Within PBEsol, CoCu2Ni (Imm2, orthorhombic) (-1.5% uniaxial strain along [001]) is found to have a total magnetic moment per atom of 0.50 μB/atom.
O4V2Zn (I4_1/amd, tetragonal) (-1.2% uniaxial strain along [110]) was studied in PBE, where its total magnetic moment per atom equals 0.00 μB/atom.
Within PBE+U, Cr2MnNa2O7 (P-42_1m, tetragonal) is found to have a total magnetic moment per atom of 0.58 μB/atom.
Within PBE, C6MoNbV4 (P-6m2, hexagonal) is found to have a total magnetic moment per atom of 0.17 μB/atom.
Within r2SCAN, CrNa4O6Ti (C2/c, monoclinic) is found to have a total magnetic moment per atom of 0.17 μB/atom.
BCoFe (Cm, monoclinic) (+1.6% uniaxial strain along [010]) was studied in PBEsol, where its total magnetic moment per atom equals 0.94 μB/atom.
Within r2SCAN, F4FeO2V (P3_1, trigonal) is found to have a total magnetic moment per atom of 0.21 μB/atom.
Within r2SCAN, monoclinic gadolinium oxide is found to have a total magnetic moment per atom of 2.80 μB/atom.
Within LDA, CrHf2N3 (C2/c, monoclinic) is found to have a total magnetic moment per atom of 0.29 μB/atom.
HfN2V (P4/mmm, tetragonal) was studied in HSEsol, where its total magnetic moment per atom equals 0.48 μB/atom.
Within r2SCAN, K3Mn2O6Sb (C2/m, monoclinic) is found to have a total magnetic moment per atom of 0.00 μB/atom.
AuMn (Pm-3m, cubic) (on the lattice of VMn) was studied in r2SCAN, where its total magnetic moment per atom equals 1.86 μB/atom.
Within r2SCAN, FeMoPPb (Pm, monoclinic) is found to have a total magnetic moment per atom of 0.39 μB/atom.
FePt2Re (Pmmm, orthorhombic) was studied in PBEsol (remark: not the ground state), where its total magnetic moment per atom equals 0.00 μB/atom.
Within PBE, CeNO4 (Cmcm) (+3% uniaxial strain along [100]) is found to have a total magnetic moment per atom of 0.17 μB/atom.
InNiO3 (P4mm, tetragonal) was studied in r2SCAN (remark: not the ground state), where its total magnetic moment per atom equals 0.19 μB/atom.
Within r2SCAN, Fe3Na2O6Pd (R-3m, rhombohedral) is found to have a total magnetic moment per atom of 0.34 μB/atom.
Within r2SCAN, Mn4O9Tl2 (C2/m, monoclinic) is found to have a total magnetic moment per atom of 0.80 μB/atom.
Within PBE, a sheet of CrNbTe4 is found to have a total magnetic moment per atom of 0.41 μB/atom.
CrP (I4/mmm) was studied in HSE06, where its total magnetic moment per atom equals 0.00 μB/atom.
Within PBE, Fe9Ir3B4 (Pm) is found to have a total magnetic moment per atom of 1.27 μB/atom.
NiO6RbV (Imma, orthorhombic) was studied in r2SCAN, where its total magnetic moment per atom equals 0.07 μB/atom.
Mn12Re12W5 (R3m, rhombohedral) was studied in PBE, where its total magnetic moment per atom equals 0.02 μB/atom.
In experiments on LaTiO3 (phase not stated), the saturation moment per atom is 0.0014 μB (4.2 K, weak ferromagnet). Within HSE06, lanthanum titanium trioxide (LaTiO3) (P-3m1, trigonal) is found to have a total magnetic moment per atom of 0.20 μB/atom.
Ni3Cu (Cmmm) was studied in LDA, where its total magnetic moment per atom equals 0.29 μB/atom.
Within PBEsol, Co3GeHf3Si2 (P-62m, hexagonal) (remark: doubtful) is found to have a total magnetic moment per atom of 0.00 μB/atom.
Within r2SCAN, Heusler FeCo2In (Fm-3m) (at 9 GPa) is found to have a total magnetic moment per atom of 1.33 μB/atom.
LiNaO2V (Cm, monoclinic) (-0.75% uniaxial strain along [010]) was studied in PBE, where its total magnetic moment per atom equals 0.00 μB/atom.
CdCr2O5 (Cmcm) was studied in PBE+U, where its total magnetic moment per atom equals 0.50 μB/atom.
CoZn (P6/mmm, hexagonal) (spins alternating (0001) planes) was studied in PBEsol, where its total magnetic moment per atom equals 0.00 μB/atom.
Within PBE+D3(BJ), Re2SSe2Te (P-3m1, trigonal) is found to have a total magnetic moment per atom of 0.07 μB/atom.
α-O4Sr2V (I4/mmm, tetragonal) (+1.5% biaxial strain in the (110) plane, other dimensions held) was studied in PBEsol, where its total magnetic moment per atom equals 0.12 μB/atom.